DFT results

| Crystal | System | Theory | Remark | Result |
|---|---|---|---|---|
| hydroxylated (111) surface of MgO with 13.1 bridging OH nm⁻² | reaction O-Mg(C5H5)* + O3 → O-Mg(C5H5O3)* (oxidant's insertion; following O-H* + MgCp2 → O-Mg(C5H5)* + CpH; the grafted Mg is bonded to one O and two OH of the surface), in-plane supercell area 0.91 nm² | HSE06-D3(BJ)//r2SCAN+rVV10 | not checked against measurements | ΔE_rxn from the separated reactants to the product -1.35 eV |
| reaction Al(N(CH3)2)(CH3)* → Al(N(CH3)2)* + CH3* on Al-terminated D023-ZrAl3(110) | - | r2SCAN+rVV10//rev-vdW-DF2 | this method puts whole depositions too far uphill | reaction energy for separately adsorbed reactants and products 0.68 eV |
| dissociation of adsorbed CH3CH2I into adsorbed C2H5 and I on F-precovered Rh(111) (9.9 F atoms per nm²) | slab cell with a surface area of 1.01 nm² | r2SCAN+rVV10//rev-vdW-DF2 | not checked against measurements; the slab's lower magnetic state isn't used | reaction energy for separately adsorbed reactants and products -0.66 eV |
| ligand dissociation step Al(C2H5)(acac)(ad) → Al(C2H5)(ad) + acac(ad) on the Al/Ru-terminated (110) face of RuAl | acac: acetylacetonate | RPBE//rev-vdW-DF2 | this method puts whole depositions too far uphill | reaction energy for separately adsorbed reactants and products 0.28 eV |
| H/Si(100)-(2×1) with one H at each end of every dimer | reaction Si-H* + InCl3 → Si-InCl2* + HCl (ligand exchange on a hydrogen-ended surface), A_cell = 1.18 nm² | r2SCAN+rVV10 | not checked against measurements; other bonds change too | ΔE_rxn (separated reactants → separated products) 0.01 eV; reaction energy ΔEr before product desorption, referenced to the separated reactants -0.42 eV; gaseous product desorption energy 0.43 eV |
| InGaZnO4 in non-crystalline form | reaction Zn-O + HCl → Zn-Cl + H-O of one molecule with one Zn-O bond, site-averaged over 3 representative bonds | rev-vdW-DF2 on r2SCAN+rVV10 geometries | the same calculation in r2SCAN+rVV10 missed its lab check on reaction energies; a learned potential made the glass; the search is unsure in glasses with a metal; many such bonds gave no path; at some sites the attacked bond doesn't fully break; at some sites it includes a lasting rearrangement of the glass | overall reaction energy from the free gas molecule and guest-free glass to the product (negative if downhill) 0.96 eV |
| Ge(110) with one H bonded to every outermost Ge atom | etch step (*Ge)(*GeH)GeI2 + I(g) → (*GeH)GeI3 + *Ge• (I• breaking the Ge-Ge back bond; once the site has reacted with 1 HI), 1.36 nm² slab cell | r2SCAN+rVV10 | not checked against measurements; without the halogen atom's spin-orbit coupling | ΔE from the separated reactants to the product -2.10 eV |
| reaction AlCpI* → Al(Cp)* + I* on Al/Cu-terminated θ-CuAl2(101) | - | RPBE//rev-vdW-DF2 | this method puts whole depositions too far uphill | reaction energy for separately adsorbed reactants and products -0.66 eV |